Computed values

We ran PBE on Ti2MoIrSi4 [Pm] (-3% biaxial strain parallel to (001)) and found that its calculated band gap is 0.00 eV. When GaAl2PAs2 [P3m1] is calculated with GW (G0W0@PBE), the calculated band gap is 1.87 eV. When W4S3Se5 [Pm] is calculated with LDA, the calculated band gap is 0.80 eV. When Cd3In2GeO8 [Cm] (-2% [100] uniaxial strain) is calculated with r2SCAN, the calculated band gap is 0.85 eV. We ran PBEsol on TiVO4 [P-421m] (-3% uniaxial strain along [001], other dimensions held) and found that its calculated band gap is 0.00 eV. We ran HSE06 on MgGeNP [P3m1] and found that its calculated band gap is 2.15 eV. When cubic K2PtBr6 (strained +1.2% in shear between [110] and [001]) is calculated with PBE, the calculated band gap is 1.15 eV. We ran PBEsol on Ag3In3Bi2 [Pm] and found that its calculated band gap is 0.00 eV. When Mo3W5N8 [Cm] is calculated with revPBE, the calculated band gap is 0.00 eV. When FeNbSe4 [Cm] (+1% biaxial strain parallel to (100)) is calculated with PBE+rVV10L, the calculated band gap is 0.00 eV. We ran HSE06@PBE on Ge3Si3N8 [P-6] (+2% biaxial strain parallel to (0001)) and found that its calculated band gap is 4.26 eV. We ran PBEsol on RbCs4I3Br2 [P4/mmm] and found that its calculated band gap is 3.65 eV. We ran LAK on MnSe [R-3m] and found that its calculated band gap is 1.76 eV. When MnSe (NaCl type, Fm-3m) is measured, the band gap is 2.5 eV. We ran PBE on EuPd2Ge2 [P4/nmm] (at 4 GPa) and found that its calculated band gap is 0.00 eV. When Co3InPbS2 [R-3m] (-1.5% biaxial strain in the (0001) plane) is calculated with PBE, the calculated band gap is 0.20 eV. We ran mBJ on RbLuSe2 [R-3m] (strained +2.25% in shear between [11-20] and [1-100]) and found that its calculated band gap is 3.14 eV.